Calculated properties

YSiTe$_3$ (space group P$\bar{3}$1m) | HSE06+D3 | cell volume per atom 34 Å^3/atom
Y3ScPd8Cu4 (space group Immm) | SevenNet-l3i5 (machine-learned potential) | Voigt–Reuss–Hill shear modulus 28.60 GPa | Young's modulus (Voigt–Reuss–Hill average) 79.15 GPa | maximum phonon frequency at Γ (simulation cell) 202.4 cm^-1 | mixing energy relative to ScPd$_2$Cu and YPd$_2$Cu in the I4/mmm structure -0.641 meV atom⁻¹ | ν (Hill average) 0.384 | longitudinal wave velocity of the polycrystalline aggregate 4.188 km/s
ScRhCu$_4$ (space group F$\bar{4}$3m), hafnium at the scandium position, 1 in 4 | r²SCAN+SOC | substitution energy 0.0 eV
CaPtAl (space group Pbcm), neutral Pt-on-Al antisite, 24-atom cell | HSE12 | near-Fermi-level density of states (DOS, window half-width ≈ 0.4 eV) 0.316 states/eV per atom
VMo (space group Fd-3m), neutral Mo vacancy, 32-atom cell | r2SCAN meta-GGA | near-Fermi-level density of states (DOS, window half-width ≈ 0.4 eV) 0.973 states/eV per atom
BeHg$_3$S$_4$ (space group P$\bar{4}$3m) | HSE12 | harmonic mean of the directional hole effective masses 0.859 m_0
CaZnGe (space group P$\bar{6}$2m), (10$\bar{1}$0) surface, 17.9 Å film | SevenNet-l3i5 (machine-learned potential) | surface energy per unit area 0.8 J/m²
LaScAl$_2$ (space group P4/mmm), (110) surface, 12.5 Å film | HSE06 hybrid DFT | workfunction 3.3 eV
CaNiO$_3$ (space group I4/mcm) | HSEsol | calculated bandgap 0.0 eV
rubidium hexaiodopalladate (space group I4/m, No. 87), neutral I vacancy defect (Vac$_{I}$) (5-fold site), 36-atom supercell, referenced to the pure elements | MACE-MPA-0 (machine-learned potential) | formation enthalpy 0.5 eV
TiPt$_6$Sn (space group P4/mmm), neutral missing titanium atom, 32-atom cell | r2SCAN meta-GGA | average outward displacement of the defect's nearest neighbors -0.004 Å | maximum atomic displacement in the host lattice 0.062 Å
TiAu12Ag3 (space group P4/mmm), neutral Ag vacancy (site 1 of 2), 32-atom cell | r2SCAN meta-GGA | average outward displacement of the defect's nearest neighbors -0.046 Å | maximum atomic displacement in the host lattice 0.072 Å
MnFe$_3$Co (space group Cm), (010) surface, 7.9 Å film | HSE06 hybrid DFT | net magnetic moment μ 2.8 Bohr magnetons per atom
VPd$_2$Cu (space group Fmmm), chromium at the vanadium position, 1 in 8 | DFT (PBEsol) | substitution energy 0.7 eV
Cd4Hg2Se5Te (space group P3m1), neutral H interstitial, 48-atom cell, from the pure elements | MACE-MPA-0+D3(BJ) (machine-learned potential) | formation enthalpy 1.0 eV
PtPd9Bi2 (space group P4/mmm), neutral Bi vacancy, 24-atom cell | r2SCAN meta-GGA | near-Fermi-level density of states (DOS, window half-width ≈ 0.4 eV) 1.109 states/eV per atom
In3Ga2AlAs6 (space group C2), Cd substituting for In (site 1 of 2), 16.7% Cd | r2SCAN meta-GGA | a-axis lattice constant 13.26 Å | cell parameter along the b axis 5.855 Å | c 8.321 Å | average distance from the dopant site to its 4 nearest neighbors 2.611 Å | volume change per atom -0.298 %
Ca$_2$RhAu$_3$Ga$_4$ (space group P$\bar{4}$m2), neutral rhodium antisite on the gold site (4-fold site), 30-atom cell, from the pure elements | BEEF-vdW (remark: doubtful: it includes the strain energy of another functional's geometry) | formation enthalpy -1.0 eV
MgZn$_3$Te$_4$ (space group P3m1), (11$\bar{2}$0) surface, 8.7 Å film | r²SCAN+rVV10 | electron affinity χ 3.1 eV
zinc aluminate (ZnAl$_2$O$_4$) (space group Cmcm) | DFT (PBEsol) | calculated bandgap 3.5 eV
Na$_6$CdGe$_2$ (space group C2/m), antimony at the cadmium position, 1 in 4 | r2SCAN meta-GGA | near-Fermi-level density of states (DOS, window half-width ≈ 0.4 eV) 0.258 states/eV per atom
Ta$_2$W$_2$MoS$_{10}$, neutral tantalum antisite on the tungsten site (site 1 of 2) in a sheet, 30-atom cell | r2SCAN meta-GGA | workfunction 5.9 eV
dinickel germanide (Ni$_2$Ge) (space group P6$_3$/mmc), antimony at the germanium position, 1 in 12 | optB88-vdW (remark: doubtful: it includes the strain energy of another functional's geometry) | substitution energy 1.0 eV
TaPdNiTe$_3$ (space group P2$_1$/m), 2D sheet, 1 layer | N12 (remark: doubtful: it includes the strain energy of another functional's geometry) | ΔH$_f$ -0.5 eV per atom